Computed values

We ran HSE06 on tetragonal CdHgMg2S4 [P-42m, tetragonal] and found that its calculated E_g is 2.5 eV.
We ran r²SCAN+rVV10 on InGe3Te [P3m1] and found that its calculated E_g is 0.0 eV.
When triclinic ordered W0.5Mo0.5O3 [P-1, triclinic] is calculated with HSE06, the calculated E_g is 2.9 eV.
When Zn2AlTaN4 [I-42m] is calculated with HSE06, the calculated E_g is 3.9 eV.
When rhombohedral ZnNa2K2As2 [R-3m, rhombohedral] is calculated with r²SCAN+rVV10, the calculated E_g is 1.0 eV.
When monoclinic SnB2F8 [C2, monoclinic] is calculated with HSE06+D3, the calculated E_g is 6.8 eV.
We ran HSE06+D3 on hexagonal ZrCl2 [P6_3/mmc, hexagonal] and found that its calculated E_g is 1.3 eV.
When L21 TiFe2Ge is calculated with HSE06, the calculated E_g is 1.8 eV.
When orthorhombic Sn2YLaO7 [Imma, orthorhombic] is calculated with r2SCAN, the calculated E_g is 3.6 eV.
When cubic NOF3 [Pa-3, cubic] is calculated with HSE06, the calculated E_g is 7.6 eV.
When hexagonal VS [P6_3/mmc, hexagonal] is calculated with HSE06, the calculated E_g is 2.7 eV.
We ran r²SCAN+U on orthorhombic CuSrBaO3 [Imm2, orthorhombic] and found that its calculated E_g is 1.6 eV.